Simulation summary

RPBE ΔSCF on r²SCAN+rVV10 geometries run on Ir(111) (clean surface), surface Ir atom (bonded to 9 Ir, and to Ga of the adsorbate; level with the adsorbate-free surface's top heavy atom; one of 3 alike) beside the adsorbed product of the step GaMe3 → GaMe2* + Me*, surface coverage 0.98 nm⁻² (remark: its lab check passed, but had no case like this; the product may have lower forms) finished: binding energy Eb of the iridium 4f7/2 level with respect to the Fermi energy after calibration to one experimental line = 60.34 eV, Ir 4f7/2 chemical shift referenced to the substrate's own Ir 4f7/2 line = -0.47 eV